With a mean-field microkinetic model on RPBE//rev-vdW-DF2 (worse than guessing on published processes), we obtain for thermal ALD of Ru on Ru(0001) from Ru(hfac)2(CO)2, then O2, then H2 (doses: 10 Pa for 2 s then 100 Pa for 10 s then 100 Pa for 10 s, with 5 s purges, hfac: hexafluoroacetylacetonate) (remark: this model missed its lab check; the model has no sink for the precursor's carbon, so any that stays limits growth; no growth of Ru, with solid RuO2 favoured; that may be false, as this functional puts deposition too far uphill) a net Ru growth per cycle (100 °C) of 0.00 atoms/nm².